DFT-r2SCAN gives I migration by the interstitial mechanism in TaN (P-62m) (at rest I takes a site of N and pushes that atom out, at the highest saddle for diffusion along [001], I next to 6 Ta and 8 N, host Ta displaced off the lattice sites) a vibrational energy ħω of I in the fixed host (lowest of three modes) of 19 meV, a vibrational energy ħω of I in the fixed host (middle of three modes) of 29 meV and a vibrational energy ħω of I in the fixed host (highest of three modes) of 33 meV.
DFT-r2SCAN predicts that vacancy-trapped iodine in cubic aluminium (#225) (I coordinated by 12 Al) has a vibrational energy ħω of I in the fixed host (lowest of three modes) of 13 meV, a vibrational energy ħω of I in the fixed host (middle of three modes) of 13 meV and a vibrational energy ħω of I in the fixed host (highest of three modes) of 13 meV.